First-principles data

Crystal & Symmetry & Case & Theory & Calculated band gap [eV] & expt. \\
\hline
NaAgZnSnS4 & I-4 & - & PBEsol & 0.8 & - \\
LuGa2Al2 & I4/mmm & +2% biaxial strain parallel to (001) & HSE06 & 0.0 & - \\
Cr2OTeI2 & Pmmn & pressurized to 1 GPa & HSE12 & 0.0 & - \\
Cd2ZnS2Te & P3m1 & - & HSE06 & 0.5 & - \\
Ta3Ru3GeSi2 & P-62m & lattice parameters set to Hf3Ru3GeSi2 values & HSE06 & 0.0 & - \\
LaIrIn2 & Cmcm & - & optB86b-vdW & 0.0 & - \\
Fe2Ir3 & C2/m & moments aligned in the same direction & WC & 0.0 & - \\
Cs2NiF5 & P4/mmm & - & LDA+U & 1.5 & - \\
Rb2Al2As2O & C2/m & - & HSE06 & 2.6 & - \\
Ir3Cd7 & Im-3m & - & MS2 & 0.0 & - \\
AuIn2 & Fm-3m & shear strain of +5.4% between the [001] and [110] directions & HISS & 0.0 & unstrained AuIn2 (Fm-3m): band gap 0 eV (a metal, no gap) \\
Ti6CoPd & Pm-3 & - & HSE12s & 0.0 & - \\
CH7N7O4 & Pc & pressurized to 4 GPa & r²SCAN+D3(BJ) & 2.0 & - \\
Li2MgSnS4 & I-4 & - & DD-RSH-CAM & 4.4 & - \\
CdZn5S6 & R3 & - & HSE06 & 3.1 & - \\
MgHgZnTe3 & Imm2 & - & LDA & 0.8 & - \\
ZrMnGe & P-62m & - & PBEsol+DMFT & 0.0 & - \\
Pb2CGe & R3m & uniaxial ε_[0001] = +1.5%, ε⊥ = 0 & r²SCAN+rVV10 & 0.0 & - \\
TaMoIr2Co4 & Cmmm & [001] axis strained uniaxially by +1.5% & v2-sregTM & 0.0 & - \\
SrTaO3 & Pm-3m & lattice parameters set to SrVO3 values & WC & 0.0 & - \\
Na3Al3Ga2N6 & P-6 & - & revTPSS & 0.0 & - \\
CO2-III & Cmce & pressurized to 2 GPa & LDA & 5.9 & - \\
As4Se2S3 & C2/c & -3.6% uniaxial strain along [100], other dimensions held & HSE06+D3(BJ) & 1.2 & - \\
MnIr2Ge & Fm-3m & - & r2SCAN & 0.0 & - \\